amorphous Si3N4 with 4.3 NH2 and 4.3 NH per nm², carrying the product of N-H* + Mo(NtBu)2(NMe2)2 → N-Mo(NtBu)2(NMe2)* + HNMe2, reaction Mo(NtBu)2(NMe2)* + H2 → MoH(NtBu)(NHtBu)(NMe2)*, at a gas pressure of 10 Pa, in a 2.33 nm² simulation cell by transition-state theory on r²SCAN+rVV10 (remark: not checked against measurements; its edge-sharing tetrahedra may be unusually reactive; one patch of a glass that a learned potential made; the slab has a lower form; with estimated vibrations) -> log10(ν / s⁻¹) of the reaction out of the adsorbed state at 250 °C 10.4, log10[k(250 °C)/s⁻¹] for the adsorbed precursor state reacting -1.0
0.25 ML O(hcp)/Ru(0001) in the (2×2) phase, reaction Hf(NEtMe)4 → Hf(NEtMe)3* + NEtMe* (Hf(NEtMe)4 = tetrakis(ethylmethylamido)hafnium), at a gas pressure of 10 Pa, in a 1.01 nm² simulation cell by transition-state theory on r²SCAN+rVV10 (remark: this method missed its lab check on sticking probabilities; crowded by its periodic images) -> log10(ν / s⁻¹) of the reaction out of the adsorbed state at 250 °C 12.7, log10[k(250 °C)/s⁻¹] for the adsorbed precursor state reacting 11.2
bare TiN(100), reaction [CH3O]* + Mo(PhEt)2 → [CH3O]Mo(PhEt)* + PhEt (Mo(PhEt)2 = bis(ethylbenzene)molybdenum) at a full inhibitor layer of trimethoxy(propyl)silane (bound by Si(nPr)(OMe)3 → SiC5H13O2* + CH3O*; 1.7 per nm²), less one molecule per cell,, 1.78 nm² cell, gas at 10 Pa by transition-state theory on r²SCAN+rVV10 (remark: not checked against measurements; from a constrained structure, not a true saddle; its electronic state is in doubt; with estimated vibrations) -> log10(ν / s⁻¹) of the reaction out of the adsorbed state at 250 °C 12.8, log10[k(250 °C)/s⁻¹] for the adsorbed precursor state reacting -10.7
amorphous HfO2 film surface with an areal OH density of 6.7/nm², reaction C3H9Si* + H2O → C3H10OSi + H* at a full inhibitor layer of (diethylamino)trimethylsilane (bound by SiMe3(NEt2) + H* → SiC3H9* + C4H11N; 2.5 per nm²), at a gas pressure of 10 Pa, in a 1.19 nm² simulation cell by transition-state theory on r²SCAN+rVV10 (remark: this method missed its lab check on layers' densities and losses; one patch of a glass that a learned potential made; with estimated vibrations) -> log10(ν / s⁻¹) of the reaction out of the adsorbed state at 250 °C 12.0, log10[k(250 °C)/s⁻¹] for the adsorbed precursor state reacting -6.6